Computed values

BaSrInWO6 [C2/c, No. 15]
functional: r2SCAN+U
barium electric field gradient (V_zz): 3.14 ×10²¹ V/m²
barium electric field gradient (EFG) asymmetry parameter: 0.94
absolute value of eQV_zz/h at the barium nucleus: 17.9 MHz
highest Ba NQR frequency: 10.2 MHz
strontium electric field gradient (V_zz): -6.77 ×10²¹ V/m²
strontium electric field gradient (EFG) asymmetry parameter: 0.54

NaNi2CoF8 [Cmmm, No. 65]
functional: r2SCAN+U shifted to the HSE06 gap
long-wavelength limit of the optical refractive index n_∞: 1.60
high-frequency relative permittivity: 2.56
n at 589 nm: 1.65
double refraction at long wavelengths: 0.073
optical birefringence at 589 nm: 0.080
absorption threshold for vertical transitions at α = 1 μm⁻¹: 2.92 eV

Th6C3N2H [C2/m, No. 12]
functional: r²SCAN
mean imaginary dielectric constant ε₂ due to interband transitions at wavelengths of 800 to 2500 nm: 26

Na3Sc3PuS8 [R-3m, No. 166]
functional: r²SCAN
CBM effective mass: 7.50 m_0

V2PdPt [Cmmm, No. 65]
functional: r²SCAN
V/N: 14 Å³ per atom

CsK2CrCl8 [P2/m, No. 10]
functional: r2SCAN+U+rVV10
magnetization: 0.079 T
spin polarisation P(E_F): 93 %

Ca2In2O5 [Pnma]
functional: r²SCAN
m_h* along a: 0.66 m_0
hole effective mass along [001]: 1.1 m_0

Rb2CeCu3Te5 [C2/m]
functional: r2SCAN+rVV10
magnetization: 0.028 T
spin polarisation P(E_F): 80 %